According to r2SCAN, SrCaAl2Si2O8F2 in No. 5 (-0.75% biaxial strain in the (010) plane) has a first-shell Sr bond distance (max.) of 2.622 Å and a strain along the (010) plane normal of 0.359 %. At the PET-OMAD-S (machine-learned potential) level, Mg2Zn3S4Te in R3m shows a formation energy from the elements of -0.87 eV per atom. At the PBEsol level, Ga5In3P8 in No. 156 shows a hole effective mass (harmonic mean over directions) of 0.263 mₑ, a Hill-averaged shear modulus G_H of 41.68 GPa, a Young's modulus (Voigt–Reuss–Hill average) of 105.6 GPa, an elastic stiffness constant C11 of 133.8 GPa and an elastic stiffness constant C12 of 49.29 GPa. According to PET-OMat-S (machine-learned potential), In5As3SO2 in Pmm2 (+1.6% uniaxial strain along [100]) has a volume of 27.5 Å^3/atom. At the r2SCAN+D3(BJ)-ATM level, rutile TiO2 in No. 136 (+5.4% shear strain between [110] and [001]) shows an E_strain of 12.16 meV/atom and a tangential stress of 6.968 GPa. According to HISS+SOC, HfSnS2Te2 in No. 156 has a theoretical E_gap of 0.00 eV. According to r2SCAN, TaTi3CN3 in P4mm has a formation energy from the elements of -1.55 eV per atom. At the LDA level, BaIn2SnO6 in R3 shows a volume of 13.8 Å^3/atom. According to r2SCAN, In4AlN4As in Imm2 has a theoretical E_gap of 0.00 eV. According to HSE06, Pd2PtIn3 in P-3m1 has an electronic density of states near the Fermi level (within about 0.2 eV) of 0.249 states/eV per atom. According to PBEsol, Ba3MoS6 in No. 12 has a volume of 26.8 Å^3/atom. According to sX-LDA, AuInSTe in No. 9 has a volume of 27.9 Å^3/atom.